DFT results

With r²SCANh, we obtain for Mg26GeSe27 in Fm-3m a computed energy band gap of 2.88 eV. Calculations on K4Hf5O12 in P-3m1 (start: r²SCAN) with GW (G₀W₀@r²SCAN) yield a computed energy band gap of 5.39 eV. With r²SCAN, we obtain for Ni9Ge4B2 in I-42m a computed energy band gap of 0.00 eV. With G0W0 with spin-orbit coupling, we obtain for BaIn2Te4 in Cccm a computed energy band gap of 1.77 eV. Calculations on Ag2MgS4Si in I-42m with r²SCAN+rVV10 yield a computed energy band gap of 1.97 eV. With r²SCANh, we obtain for AsCa8Ge7O24 in P-1 a computed energy band gap of 0.00 eV. As measured, W2C (orthorhombic, Pbcn) has a band gap of 0 eV (metallic, no gap). With r²SCAN, we obtain for alpha-W2C in P-3m1 a computed energy band gap of 0.00 eV. Calculations on Ga28Al3AsO48 in P1 with r²SCANh yield a computed energy band gap of 2.64 eV.